Task: estimate the BLYP result for the (110) surface of Mo2 Nb1 (I4/mmm, no. 139) (film 9.0 angstroms in thickness) (remark: doubtful).
Answer: density of states within about 0.2 eV of the Fermi level 0.846 states/eV per atom

Q: What does HSE06 give for the (001) surface of Al1 Cr1 Cu1 (P4/nmm, no. 129) (film 8.4 angstroms in thickness)?
A: The density of states within about 0.2 eV of the Fermi level is 0.343 states/eV per atom.

Q: What does r2SCAN+SOC give for the (10-10) surface of Bi1 Cs2 F6 (P-3m1, no. 164) (film 22.4 angstroms in thickness) (remark: doubtful: the average over energy may be far from the value at the Fermi level itself, and can even change the other way)?
A: The density of states within about 0.2 eV of the Fermi level is 0.566 states/eV per atom.

Q: What does PBEsol give for Al1 Mn2 Ti1 (Fm-3m, no. 225)?
A: The density of states within about 0.2 eV of the Fermi level is 0.575 states/eV per atom, the mean Fermi velocity is 1.836 10⁵ m/s, the spin polarisation near the Fermi level is -86.92 % and the largest spin moment on one atom is 1.762 μB.

Q: What does HSE06 give for the (11-20) surface of Ge1 N1 Ti2 (R-3m, no. 166) (film 7.5 angstroms in thickness)?
A: The density of states within about 0.2 eV of the Fermi level is 0.442 states/eV per atom.

Q: What does r2SCAN+D3(BJ)-ATM+SOC give for the (110) surface of CuAlGe (F-43m) (10.1 Å film)?
A: The density of states within about 0.2 eV of the Fermi level is 0.321 states/eV per atom.

Task: estimate the HSE03 result for the (100) surface of Ba1 Ga2 Mg3 (C2/m, no. 12) (film 7.7 angstroms in thickness).
Answer: density of states within about 0.2 eV of the Fermi level 0.518 states/eV per atom

Task: estimate the LDA result for the (10-10) surface of Al1 Pd1 Y4 Zn2 (R-3m, no. 166) (film 5.7 angstroms in thickness).
Answer: density of states within about 0.2 eV of the Fermi level 0.817 states/eV per atom

Task: estimate the PBEsol result for the (11-20) surface of Mo1 Ta3 W3 (R3m, no. 160) (film 4.5 angstroms in thickness).
Answer: density of states within about 0.2 eV of the Fermi level 1.097 states/eV per atom

Task: estimate the MS-B86bl result for Pt2 Sc1 Zn1 (P63/mmc, no. 194).
Answer: density of states within about 0.2 eV of the Fermi level 0.393 states/eV per atom

Q: What does EV93 give for the (11-20) surface of La1 Ni2 Sc1 Si2 (P-3m1, no. 164) (film 8.2 angstroms in thickness)?
A: The density of states within about 0.2 eV of the Fermi level is 0.618 states/eV per atom.

Q: What does PBEsol give for the (100) surface of Cu1 Ir1 (C2/m, no. 12) (film 10.7 angstroms in thickness)?
A: The density of states within about 0.2 eV of the Fermi level is 1.258 states/eV per atom.

Q: What does HSE06 give for the (0001) surface of Ir (P63/mmc, no. 194) (film 15.5 angstroms in thickness)?
A: The density of states within about 0.2 eV of the Fermi level is 0.978 states/eV per atom.

Q: What does rMS-RPBEl give for a (010) film of Ca1 Te3 Y2 (t ≈ 9 Å, outermost Ca atoms replaced with Mg)?
A: The density of states within about 0.2 eV of the Fermi level is 0.541 states/eV per atom.

Task: estimate the HSE06 result for a (001) film of Au2 Ni4 Si7 (t ≈ 8 Å, outermost Ni atoms replaced with Pt).
Answer: density of states within about 0.2 eV of the Fermi level 0.287 states/eV per atom

Q: What does r²SCAN give for Al1 La1 Zn1 (Imm2, no. 44)?
A: The density of states within about 0.2 eV of the Fermi level is 0.446 states/eV per atom.

Q: What does PBEsol give for a (100) film of BaMgGa3 (about 14 Å thick, with Al for the outermost Ga)?
A: The density of states within about 0.2 eV of the Fermi level is 0.469 states/eV per atom.

Task: estimate the r²SCAN result for the (110) surface of Rh5 Ru4 (I4/mmm, no. 139) (film 11.3 angstroms in thickness).
Answer: density of states within about 0.2 eV of the Fermi level 1.256 states/eV per atom

Task: estimate the LDA result for a (010) film of Au3In5Sn (about 14 Å thick ({110} on the underlying cubic axes)).
Answer: density of states within about 0.2 eV of the Fermi level 0.388 states/eV per atom

Q: What does PBEsol give for the (100) surface of Ag4 Au3 Sn2 (C2/m, no. 12) (film 8.9 angstroms in thickness) (remark: doubtful)?
A: The density of states within about 0.2 eV of the Fermi level is 0.333 states/eV per atom.

Task: estimate the LDA result for the (101) surface of Mg5 Y1 (P4/mmm, no. 123) (film 16.7 angstroms in thickness) (remark: doubtful).
Answer: density of states within about 0.2 eV of the Fermi level 0.744 states/eV per atom

Task: estimate the BEEF-vdW result for the (100) surface of Ba3 Ge2 In2 (Immm, no. 71) (film 11.2 angstroms in thickness).
Answer: density of states within about 0.2 eV of the Fermi level 1.101 states/eV per atom

Q: What does LDA give for the (100) surface of N5 Sn2 Ti3 (C2/m, no. 12) (film 10.0 angstroms in thickness)?
A: The density of states within about 0.2 eV of the Fermi level is 0.253 states/eV per atom.

Task: estimate the r²SCAN result for a (100) film of Ge1 Sb1 V1 (~7 Å thick, indexed on the ordered crystal's axes, outermost V replaced by Ta).
Answer: density of states within about 0.2 eV of the Fermi level 0.764 states/eV per atom

Task: estimate the r2SCAN+D3(BJ)+SOC result for a sheet of Hf1 Se6 Ta1 Ti1 (Cm, no. 8) (2L).
Answer: density of states within about 0.2 eV of the Fermi level 0.402 states/eV per atom

Q: What does r²SCAN give for the (11-20) surface of C1 Ge1 Nb1 Zr1 (P-3m1, no. 164) (film 6.5 angstroms in thickness)?
A: The density of states within about 0.2 eV of the Fermi level is 0.525 states/eV per atom.

Task: estimate the LDA result for a (0001) film of Cu3Sn (about 8 Å thick, with In for the outermost Sn).
Answer: density of states within about 0.2 eV of the Fermi level 0.444 states/eV per atom

Q: What does PBEsol give for Au2 Ca1 In2 (I4/mmm, no. 139)?
A: The density of states within about 0.2 eV of the Fermi level is 0.475 states/eV per atom.

Q: What does HSE06 give for the (001) surface of Ag6 Au3 In2 (C2/m, no. 12) (film 10.1 angstroms in thickness) (remark: doubtful)?
A: The density of states within about 0.2 eV of the Fermi level is 0.257 states/eV per atom.

Q: What does PBEsol give for the (100) surface of In1 Pd2 Y2 (P4/mbm, no. 127) (film 3.8 angstroms in thickness)?
A: The density of states within about 0.2 eV of the Fermi level is 0.749 states/eV per atom.

Task: estimate the r²SCAN result for the (110) surface of Co1 Te1 Y3 (P21/m, no. 11) (film 6.9 angstroms in thickness).
Answer: density of states within about 0.2 eV of the Fermi level 1.008 states/eV per atom

Task: estimate the PBEsol result for the (100) surface of Al2 Ir2 La1 (P4/nmm, no. 129) (film 6.4 angstroms in thickness).
Answer: density of states within about 0.2 eV of the Fermi level 0.589 states/eV per atom